Calculated properties

Calculations on Sc15Os5C19 in P-1, no. 2 with r2SCAN+rVV10, from the Fermi surface yield a directionally averaged Drude plasma energy of 1.95 eV.

Calculations on CuAuSe3S in P21/m, no. 11 with DFT-HSE06 yield a calculated E_g of 0.5 eV.